1. Cu3GeS3Cl in R3m: DFT (r2SCAN) net moment 0.00 μB per atom
2. LaNiBi in P6_3/mmc: r2SCAN+rVV10 net moment 0.00 μB per atom
3. HfO(TeO3) in P2_1/c: r2SCAN+D4 net moment 0.00 μB per atom
4. ZnBeTe2 in Pmc2_1: r2SCAN+rVV10 net moment 0.00 μB per atom
5. KLaSnH in Cmcm: DFT (r2SCAN) net moment 0.00 μB per atom
6. La2Al3Ge4 in Cmce: DFT (r2SCAN) net moment 0.00 μB per atom
7. MoTcP in P-62m: DFT (r2SCAN) net moment 0.00 μB per atom
8. LiPtSn2 in Fm-3m: DFT (r2SCAN) net moment 0.00 μB per atom
9. Ba2AuO2Br in Immm: r2SCAN+rVV10 net moment 0.00 μB per atom
10. CaZn(CO3)2 in R-3: DFT (r2SCAN) net moment 0.00 μB per atom
11. Lu5Pt2In in I4/mcm: DFT (r2SCAN) net moment 0.04 μB per atom
12. La6Ni4RuAl3Sn in P-6m2: DFT (r2SCAN) net moment 0.00 μB per atom